DFT results

LiFeF4 (space group No. 5) / DFT-r2SCAN / net moment: 0.3 μB/atom
rock-salt MgSe (space group No. 225) / HSEsol / net moment: 0.0 μB/atom
K2CoTiO4 (space group No. 12) / r²SCAN+U / net moment: 0.0 μB/atom
RbMgMnSb2 (space group No. 119) / DFT-r2SCAN / net moment: 0.8 μB/atom
CoVO4 (space group No. 12) / r²SCAN+U+rVV10 / net moment: 0.0 μB/atom
Ca3Cr2O6 (space group No. 12) / r²SCAN+U (remark: the magnetic order is undecided) / net moment: 0.0 μB/atom
Gd4Ag15In5 (space group No. 156) / DFT-r2SCAN (remark: the magnetic order is undecided) / net moment: 0.0 μB/atom
Y5Mg3H6 (space group No. 99) / DFT-r2SCAN / net moment: 0.0 μB/atom
CsBaAuGe4 (space group No. 11) / r²SCAN+rVV10 / net moment: 0.0 μB/atom
Y2ThS4 (space group Cmmm) / DFT-r2SCAN / net moment: 0.0 μB/atom
CoNiAlSi (space group No. 4) / DFT-r2SCAN / net moment: 0.0 μB/atom
KNi2P2 (space group No. 63) / r²SCAN+rVV10 / net moment: 0.0 μB/atom